r2SCAN+rVV10 predicts that amorphous Al0.95La0.05O0.6N0.6 (remark: a learned potential made the glass; this method failed its lab check; its conductivities tend to be low) has a kAF (T = 600 K) of 1.73 W/mK.
r2SCAN+rVV10 gives amorphous 13La2O3–24B2O3–10SiO2–53MgO (mol%) (remark: a learned potential made the glass; this method failed its lab check; its conductivities tend to be low) a kAF (T = 600 K) of 0.848 W/mK.
r2SCAN+rVV10 predicts that amorphous 77SnO2-23ZnO (mol%) (remark: a learned potential made the glass; this method failed its lab check; its conductivities tend to be low) has a kAF (T = 600 K) of 0.925 W/mK.
r2SCAN+rVV10 gives amorphous Al0.56Si0.44O0.688N0.688 (remark: a learned potential made the glass; this method failed its lab check; its conductivities tend to be low) a kAF (T = 600 K) of 1.70 W/mK.
r2SCAN+rVV10 gives amorphous Ge21S79 (remark: a learned potential made the glass; this method failed its lab check; its conductivities tend to be low) a kAF (T = 600 K) of 0.167 W/mK.
r2SCAN+rVV10 gives amorphous 59SiO2-20.5Al2O3-20.5CaO (mol%) (remark: a learned potential made the glass; this method failed its lab check; its conductivities tend to be low) a kAF (T = 100 K) of 0.465 W/mK, a kAF (T = 150 K) of 0.656 W/mK, a kAF (T = 200 K) of 0.787 W/mK, a kAF (T = 250 K) of 0.881 W/mK, a kAF (T = 400 K) of 1.04 W/mK and a kAF (T = 500 K) of 1.10 W/mK.
r2SCAN+rVV10 gives amorphous Ta82Zr18 oxide (remark: a learned potential made the glass; this method failed its lab check; its conductivities tend to be low) a kAF (T = 100 K) of 0.371 W/mK, a kAF (T = 150 K) of 0.501 W/mK, a kAF (T = 200 K) of 0.595 W/mK, a kAF (T = 250 K) of 0.665 W/mK, a kAF (T = 400 K) of 0.785 W/mK and a kAF (T = 500 K) of 0.825 W/mK.
r2SCAN+rVV10 predicts that amorphous B62N29C9 (3.236 g/cm3) (remark: a learned potential made the glass; the glass is under strong stress; this method failed its lab check; its conductivities tend to be low) has a kAF (T = 100 K) of 0.510 W/mK, a kAF (T = 150 K) of 1.01 W/mK, a kAF (T = 200 K) of 1.52 W/mK, a kAF (T = 250 K) of 1.97 W/mK, a kAF (T = 400 K) of 2.91 W/mK and a kAF (T = 500 K) of 3.27 W/mK.
r2SCAN+rVV10 gives amorphous 42.9Ga2O3-57.1SnO2 (mol%) (remark: a learned potential made the glass; this method failed its lab check; its conductivities tend to be low) a kAF (T = 100 K) of 0.455 W/mK, a kAF (T = 150 K) of 0.614 W/mK, a kAF (T = 200 K) of 0.722 W/mK, a kAF (T = 250 K) of 0.798 W/mK, a kAF (T = 400 K) of 0.918 W/mK and a kAF (T = 500 K) of 0.954 W/mK.
r2SCAN+rVV10 predicts that amorphous Si67La20Al13 oxide (remark: a learned potential made the glass; this method failed its lab check; its conductivities tend to be low) has a kAF (T = 600 K) of 0.886 W/mK.
r2SCAN+rVV10 predicts that amorphous Sb40Se34Te26 (remark: a learned potential made the glass; this method failed its lab check; its conductivities tend to be low) has a kAF (T = 600 K) of 0.177 W/mK.
r2SCAN+rVV10 gives amorphous Sb29Ge26Te24Se21 (remark: a learned potential made the glass; this method failed its lab check; its conductivities tend to be low) a kAF (T = 100 K) of 0.152 W/mK, a kAF (T = 150 K) of 0.159 W/mK, a kAF (T = 200 K) of 0.161 W/mK, a kAF (T = 250 K) of 0.163 W/mK, a kAF (T = 400 K) of 0.164 W/mK and a kAF (T = 500 K) of 0.164 W/mK.